Simulation summary

PBEsol on r2SCAN+rVV10 geometries run on orthorhombic (Pca2_1) Hf₀.₅Zr₀.₅O₂(001) ferroelectric capacitor with Ti-terminated TiN(111) electrodes at zero bias, cation-ordered alloy, 8 cation planes thick, rocksalt TiN coherently strained to the film, sharp interfaces, no domain walls, P with respect to cubic fluorite, hydrogen excess of 1/2 per outermost cation at the upper interface, P toward that interface (remark: not checked against measurements) finished: E_⊥ in the film (normal to the film plane, negative if opposing P) = 2.5 MV/cm
LDA on r2SCAN+rVV10 geometries run on (0001)-oriented wurtzite Al₀.₆₇Sc₀.₃₃N between shorted (110)-oriented molybdenum electrodes, 8 cation planes thick, ordered alloy with zigzag chains of the rarer cation, bcc Mo strained to fit the film, abrupt single-domain model, with 1/3 N added for each outermost cation at its top interface, polarized away from the top interface (remark: not checked against measurements; an electrode reconstructed) finished: E_⊥ in the film (normal to the film plane, negative if opposing P) = 1.2 MV/cm
RPBE on r2SCAN+rVV10 geometries run on tetragonal P4mm KNbO₃(001) ferroelectric capacitor with Ir(001) electrodes under short-circuit boundary conditions, t_FE = 16 cation layers, NbO₂ bottom termination, KO top termination, fcc Ir strained to the FE lattice, sharp interfaces, single domain, P↑ (spontaneously flipped from P↓) (remark: not checked against measurements; sensitive to the k-mesh; a band edge is near the Fermi level in r2SCAN+rVV10, so carriers may spill into the film) finished: E_⊥ in the film (normal to the film plane, negative if opposing P) = -0.9 MV/cm
r2SCAN+rVV10 run on shorted metal/Al₀.₆₇Sc₀.₃₃N/metal structure ((0001)-oriented wurtzite film, Co(0001) electrodes), monodomain film with 8 cation planes and abrupt contacts, chemically ordered with the minority cation in zigzag chains, lattice mismatch taken up by straining the hcp Co (remark: not checked against measurements; an electrode reconstructed) finished: E_⊥ in the film (normal to the film plane, negative if opposing P) = 0.7 MV/cm
TASK on r2SCAN+rVV10 geometries run on zero-bias MIM junction of FE Hf₀.₅Zr₀.₅O₂(001) (Pca2_1) with Mo(110) on both sides, 8 cation layers thick, ordered cation sublattice, bcc Mo matched to the film's in-plane cell, single-domain model with abrupt interfaces, polarization taken relative to cubic fluorite, Nb-substituted first electrode plane at the top interface, polarization pointing toward that interface (remark: not checked against measurements) finished: E_⊥ in the film (normal to the film plane, negative if opposing P) = -2.5 MV/cm
PBEsol on r2SCAN+rVV10 geometries run on RhAl(110)/wz-ZnO(0001)/RhAl(110) stack in short circuit, 8 cation layers thick, CsCl-type RhAl strained to match the film, abrupt interfaces, single domain (remark: not checked against measurements; the electrode is strained by up to 6.0%; carriers spilled into the film in r2SCAN+rVV10, so barriers and fields reflect a pinned band edge, not the interface) finished: E_⊥ in the film (normal to the film plane, negative if opposing P) = 5.5 MV/cm
LDA on r2SCAN+rVV10 geometries run on zero-bias MIM junction of FE Hf₀.₅Zr₀.₅O₂(001) (Pca2_1) with W(110) on both sides, 8 cation planes thick, ordered alloy, bcc W strained to fit the film, abrupt single-domain model, polarization counted from cubic fluorite, with Mg in place of all the outermost cations and 1 O removed for each outermost cation at its top interface, polarized toward the top interface (remark: not checked against measurements; the film became distorted at an interface) finished: E_⊥ in the film (normal to the film plane, negative if opposing P) = 3.8 MV/cm
LDA on r2SCAN+rVV10 geometries run on (0001)-oriented wurtzite Zn₀.₆₇Mg₀.₃₃O between shorted (110)-oriented tantalum electrodes, 8 cation planes, ordered, zigzag minority-cation chains, bcc Ta matched to film, single domain (remark: not checked against measurements; an interface reacted; carriers spilled into the film in r2SCAN+rVV10, so barriers and fields reflect a pinned band edge, not the interface) finished: E_⊥ in the film (normal to the film plane, negative if opposing P) = 0.2 MV/cm
TASK on r2SCAN+rVV10 geometries run on monoclinic P21/c ZrO₂ (001) film sandwiched between short-circuited Pt(110) electrodes, 8-cation-layer film on the polar-phase lattice, 2-fold axis a parallel to the polar phase's long axis, fcc Pt coherently strained to the film, sharp interfaces, monodomain (remark: not checked against measurements; the electrode is strained by up to 5.3%; an electrode reconstructed) finished: OOP electric field magnitude in the film = 1.0 MV/cm
r2SCAN+rVV10 run on shorted metal/Zn₀.₆₇Mg₀.₃₃O/metal structure ((0001)-oriented wurtzite film, Re(0001) electrodes), film thickness 8 cation layers, ordered zigzag chains of the minor cation, hcp Re constrained to the film's in-plane lattice, one domain (remark: not checked against measurements; an interface reacted; a band edge is near the Fermi level in r2SCAN+rVV10, so carriers may spill into the film) finished: E_⊥ in the film (normal to the film plane, negative if opposing P) = 4.9 MV/cm
RPBE on r2SCAN+rVV10 geometries run on t-ZrO₂(100) (space group P42/nmc) between Ta-terminated TaN(111) electrodes in short circuit, film of 8 cation layers held to the polar phase's cell, pseudocubic indexing, 4-fold axis in-plane and aligned with the polar phase's long axis, rock-salt (B1) TaN in-plane strained to the film, abrupt, single domain (remark: not checked against measurements; an electrode reconstructed; a band edge may be pinned at the Fermi level) finished: OOP electric field magnitude in the film = 1.1 MV/cm
r2SCAN+rVV10 run on a shorted capacitor of wurtzite Al0.67Sc0.33N (0001) between W(110) electrodes, 8 cation planes thick, ordered alloy with zigzag chains of the rarer cation, bcc W strained to fit the film, abrupt single-domain model, with 2/3 N added for each outermost cation at its top interface, polarized away from the top interface (remark: not checked against measurements; an electrode reconstructed) finished: E_⊥ in the film (normal to the film plane, negative if opposing P) = -2.7 MV/cm